Simulation summary

| crystal | space group | system | theory | depth of the V acceptor level from the nearest band edge [eV] |
|---|---|---|---|---|
| CaIrO3-type MgGeO3 | - | vanadium substitutional on germanium | derived from HSE06, and from the study of a defect (r²SCAN, against HSE06's band edges) | 1.40 |
| lutetium molybdenum oxide (Lu2Mo3O12) | Pbcn, orthorhombic | vanadium substitutional on lutetium | derived from HSE06, and from the study of a defect (r²SCAN, against HSE06's band edges) | 1.24 |